When ZnNiRhO4 (Imma) is calculated with r²SCAN+U, the magnetisation is 0.16 T and the spin polarisation at Fermi level is 100 %.